First-principles data

*Al(CH3)2F → *Al(CH3)2 + *F over Ru(0001) | RPBE//rev-vdW-DF2 (remark: only an estimate, as no saddle converged; a reactant or product has no intact minimum) | apparent activation energy relative to the gas-phase reactant 0.39 eV
surface reaction MoO2Br2_ads → MoOBr2_ads + O_ads on Mo(110) with 10.7 × 10¹⁴ cm⁻² of preadsorbed O, supercell area of 1.12 nm² | rev-vdW-DF2 (remark: this method missed its lab check on clean surfaces' barriers; the layer has a lower arrangement that the search missed; the saddle has no imaginary mode on a rigid slab; the layer rearranges into a higher form than its reference, and a lower one may exist; an earlier saddle may be higher) | apparent activation energy relative to the gas-phase reactant -2.31 eV | TS energy shift, covered minus clean surface, gas-referenced 2.77 eV
reaction Rh(acac)(cod)* → Rh(cyclo[CH2CH2CHCHCH2CHCHCH])(acac)* + H* on Rh(111) precovered with 10.2 H per nm², 1.57 nm² cell, acac: acetylacetonate, cod: 1,5-cyclooctadiene | optB88-vdW//rev-vdW-DF2 (remark: the same calculation in rev-vdW-DF2 missed its lab check on clean surfaces' barriers; any barrier to entering the layer is left out) | apparent activation energy relative to the gas-phase reactant -1.37 eV
decomposition of adsorbed MoCl5 to adsorbed MoCl4 and adsorbed Cl on silicon-terminated tetragonal MoSi2(112) with 16.9 extra silicon atoms preadsorbed per square nanometer, supercell area of 1.24 nm² | RPBE//rev-vdW-DF2 (remark: the layer has a lower arrangement that the search missed; the surface itself rearranges; counts from the reactant's rearranged layer; the top may be too high, as its layer is in a higher form than the reactant's) | apparent activation energy relative to the gas-phase reactant -1.06 eV | TS energy shift, covered minus clean surface, gas-referenced 0.98 eV
*CH3CHO → *CH3CO + *H over Ir(111) | RPBE//rev-vdW-DF2 (remark: the saddle is mainly another motion than the bond's breaking) | apparent activation energy relative to the gas-phase reactant 0.16 eV